Calculations on TaWRu3Co3 (P4mm, no. 99) (under biaxial strain of +1.5% in the (001) plane, other dimensions fixed) with optB88-vdW yield a density of states within about 0.2 eV of the Fermi level of 0.932 states/eV per atom, an energy relative to the unstrained cell of 11.74 meV/atom and a mean in-plane stress, positive in tension of 8.617 GPa.
Calculations on W2SnS6 (P3m1) (+6.75% shear strain between [1-100] and [11-20]) with PW91 yield a density of states within about 0.2 eV of the Fermi level of 0.087 states/eV per atom.
With DFT (LDA), we obtain for CoB (Pnma) (-3.6% uniaxial strain along [100]) (remark: doubtful) a density of states within about 0.2 eV of the Fermi level of 0.110 states/eV per atom.
Calculations on Ti2NF2I (Pmmm, no. 47) with DFT (LDA) yield a density of states within about 0.2 eV of the Fermi level of 0.388 states/eV per atom.
With DFT-PBEsol, we obtain for Pt2Si (P6_3/mmc, no. 194) a density of states within about 0.2 eV of the Fermi level of 0.408 states/eV per atom.
Calculations on eta carbide (Fe2C) (without spin polarization) with MS2 yield a density of states within about 0.2 eV of the Fermi level of 1.469 states/eV per atom.
Calculations on In2Ag3Bi2 (C2/m, no. 12) (at the lattice parameters of In2Ag3Sn2) with DFT-PBE yield a density of states within about 0.2 eV of the Fermi level of 0.365 states/eV per atom.
Calculations on CuInO2 (P4mm, no. 99) (6 GPa) with DFT-PBEsol yield a density of states within about 0.2 eV of the Fermi level of 0.277 states/eV per atom and a mean Fermi velocity of 5.913 10⁵ m/s.
Calculations on Si3C2Sn (P3m1, no. 156) (4 GPa) with DFT (LDA) yield a density of states within about 0.2 eV of the Fermi level of 0.293 states/eV per atom.
Calculations on BaPd2Sb2 (P4/mmm, no. 123) ((001) biaxial strain, ε = +2%) with DFT (LDA) yield a density of states within about 0.2 eV of the Fermi level of 0.360 states/eV per atom.
Calculations on Fe2Co2PtNi3 (P4mm, no. 99) (-3% [001] uniaxial strain, lateral dimensions fixed) with DFT-PBE yield a density of states within about 0.2 eV of the Fermi level of 0.695 states/eV per atom, a spin polarisation near the Fermi level of -48.86 %, a largest spin moment on one atom of 2.875 μB, an energy relative to the unstrained cell of 9.640 meV/atom and a uniaxial stress, positive in tension of -8.900 GPa.
Calculations on Mn4GaAlP4 (C2/m, no. 12) with DFT-r2SCAN yield a density of states within about 0.2 eV of the Fermi level of 0.594 states/eV per atom, a spin polarisation near the Fermi level of -2.95 % and a largest spin moment on one atom of 2.015 μB.
With DFT-PBEsol, we obtain for ZnGeAl (P4mm, no. 99) a density of states within about 0.2 eV of the Fermi level of 0.391 states/eV per atom and a mean Fermi velocity of 11.17 10⁵ m/s.
With DFT-PBE, we obtain for Bi2RuFeO6 (Pmm2, no. 25) (remark: doubtful) a density of states within about 0.2 eV of the Fermi level of 0.366 states/eV per atom, a spin polarisation near the Fermi level of -67.27 % and a largest spin moment on one atom of 3.557 μB.
Calculations on GdScSb4 (Amm2, no. 38) with DFT-PBE yield a density of states within about 0.2 eV of the Fermi level of 0.618 states/eV per atom, a spin polarisation near the Fermi level of -20.07 % and a largest spin moment on one atom of 6.728 μB.
Calculations on Bi2FeAlO6 (P4/mmm, no. 123) with DFT-PBE yield a density of states within about 0.2 eV of the Fermi level of 0.324 states/eV per atom and a spin polarisation near the Fermi level of -57.69 %.
With DFT-PBE, we obtain for TaRuCoIn (P4mm, no. 99) (at the lattice parameters of TaRuCoAl) a density of states within about 0.2 eV of the Fermi level of 0.475 states/eV per atom, a mean Fermi velocity of 2.640 10⁵ m/s, a Drude plasma energy (mean over directions) of 3.292 eV, a Drude plasma energy (in the basal plane) of 3.938 eV, a resistivity times mean free path, ρλ (mean over directions) of 16.31 10⁻¹⁶ Ω m² and a resistivity times mean free path, ρλ (in the basal plane) of 11.29 10⁻¹⁶ Ω m².
Calculations on TaNbAsP (Pmm2, no. 25) with DFT-PBEsol (remark: doubtful) yield a density of states within about 0.2 eV of the Fermi level of 0.145 states/eV per atom.
With DFT-PBE, we obtain for Sr2TiIrS6 (I4/m) (at 1.5 GPa) a density of states within about 0.2 eV of the Fermi level of 0.424 states/eV per atom.
Calculations on Co2Si (P6_3/mmc, no. 194) (16 GPa) with rSCAN yield a density of states within about 0.2 eV of the Fermi level of 0.678 states/eV per atom.
Calculations on TaNb4C5 (C2/m) (-1.5% uniaxial strain along [010]) with DFT-PBEsol yield a density of states within about 0.2 eV of the Fermi level of 0.345 states/eV per atom, an energy relative to the unstrained cell of 3.694 meV/atom and a uniaxial stress, positive in tension of -7.316 GPa.
Calculations on δ2-MoN with DFT-PBE yield a density of states within about 0.2 eV of the Fermi level of 0.844 states/eV per atom and a mean Fermi velocity of 3.486 10⁵ m/s.
Calculations on a sheet of Mo2ReS3Se3 (-2% biaxial strain in its plane) with DFT-PBE yield a density of states within about 0.2 eV of the Fermi level of 0.525 states/eV per atom, an energy relative to the unstrained cell of 8.720 meV/atom and a mean in-plane stress, positive in tension of -2.075 N/m.
Calculations on CuPS2 (Amm2, no. 38) with DFT-PBEsol yield a density of states within about 0.2 eV of the Fermi level of 0.321 states/eV per atom and a mean Fermi velocity of 5.323 10⁵ m/s.